Formula  Case  Theory  Remark  d_min(Ga–O) [Å]  Longest Ga–O bond [Å]  Bond length between surface Ga and adsorbate N [Å]
pristine β-Ga2O3(010)  surface Ga atom (bonded to 3 O, and to N of the adsorbate; 0.1 Å below the adsorbate-free surface's top heavy atom) beside intact adsorbed aniline, 0.73 nm⁻² coverage  r2SCAN+rVV10  the surface is metastable, as it has a lower form  1.76  1.86  2.02